Simulation summary

* atomic C on the stepped Mo(321) surface, 1.8 × 10¹⁴ C atoms/cm², lowest-energy position: rev-vdW-DF2 vertical position of C above the clean surface's outermost atoms 0.07 Å, shortest C–Mo distance 2.07 Å, partial charge on C from Bader analysis -1.13 e
* substitutional C on the Ti site 4.5 Å below the Si-terminated C49-TiSi$_{2}$(021) surface, axes a < c < b, C relaxes off the site: rev-vdW-DF2 (remark: the real surface would probably be partly covered by its own adatoms) vertical position of C above the clean surface's outermost atoms -2.83 Å, C displacement from the ideal lattice site 1.88 Å, shortest C–Si distance 1.84 Å, shortest C–Ti distance 2.09 Å, partial charge on C from Bader analysis -2.29 e, maximum displacement of the host atoms 0.36 Å
* carbon interstitial in the subsurface region of Pd(100), 1.6 C/nm², most stable site at depth ≤ 2.15 Å: rev-vdW-DF2 vertical position of C above the clean surface's outermost atoms -1.80 Å, shortest C–Pd distance 2.00 Å, partial charge on C from Bader analysis -0.28 e
* C in place of one Al atom in the top plane of the Al-terminated θ-CuAl2(001) surface, C relaxes off the site: rev-vdW-DF2 vertical position of C above the clean surface's outermost atoms -0.32 Å, C displacement from the ideal lattice site 2.08 Å, shortest C–Al distance 1.92 Å, shortest C–Cu distance 2.18 Å, partial charge on C from Bader analysis -2.27 e, maximum displacement of the host atoms 0.49 Å